First-principles data

Calculations on the gas-phase DEA reaction SnOI$_2$ + e⁻ → SnI$_2$⁻ + O with PBE0-D3(BJ)//ωB97X-D3(BJ) (remark: not checked against measurements) yield a thermochemical threshold energy at 0 K of 0.52 eV.

Calculations on the gas-phase reaction e + GeH$_3$Cl → GeH$_2$Cl + H⁺ + 2e with CCSD(T)//ωB97X-D3(BJ) (remark: not checked against measurements) yield a thermochemical threshold energy at 0 K of 17.16 eV.

With ωB97M-V//ωB97X-D3(BJ), we obtain for the formation of the Se(OH)$_2$⁺/O⁻ ion pair in electron collisions with free SeO(OH)$_2$ molecules (remark: not checked against measurements) a thermochemical threshold energy at 0 K of 11.31 eV.

With CCSD(T)//ωB97X-D3(BJ), we obtain for the gas-phase electron–SiF$_3$Cl collision process yielding the SiF$_3$⁺ fragment ion, a neutral Cl atom and 2 free electrons (remark: not checked against measurements) a thermochemical threshold energy at 0 K of 14.13 eV.